First-principles data

crystal; case; theory; remark; result
Si(100)-(2×1), with one H on each dimer atom; gain peak (mostly the Si-H stretch of SiH bonded to three Si) in the infrared difference spectrum (after less before, reacting groups only, field normal to the surface, 20 cm-1 line width) of the step Si-H* + MoO2Cl2 → Si-MoO2Cl* + HCl, 1.2 nm² cell; r²SCAN+rVV10; the product may have lower forms; harmonic vibrational frequency 2186 cm⁻¹
Q³ α-cristobalite SiO2(101) surface (4.9 SiOH nm⁻²); band of the antisymmetric C-H stretch of CH3 bonded to O (4 modes per cell) at the reacting site after the step O-H* + Si(nPr)(OMe)3 → O-Si(nPr)(OMe)2* + MeOH, in-plane cell area of 1.6 nm²; DFT-PBEsol; "such values missed their lab check in r2SCAN+rVV10; the product may have lower forms"; intensity-weighted band centre (harmonic) 3034 cm⁻¹
baddeleyite-type hafnium dioxide; H interstitial paired with a Ta-for-Hf substitution, charge 0, C1 symmetry, local vibrational mode: the 3rd highest of 3; DFT-r2SCAN; -; "harmonic frequency 1021 cm⁻¹; harmonic wavenumber ν̃ with a nearby oxygen-16 atom replaced by oxygen-18 1018 cm⁻¹"
β-Si3N4(0001) with NH2 and NH coverages of 6.0 and 6.0 nm⁻²; "band of the rock of CH3 bonded to N (mixed with the antisymmetric Hf-N stretch of N bonded to two C and Hf; the 3rd highest in wavenumber of 3 such; 2 modes per cell) at the reacting site after the step N-H* + Hf(NMe2)4 → N-Hf(NMe2)3* + HNMe2, in-plane cell area of 1.5 nm²"; DFT-PBEsol; "such values missed their lab check in r2SCAN+rVV10; the product may have lower forms"; intensity-weighted band centre (harmonic) 501 cm⁻¹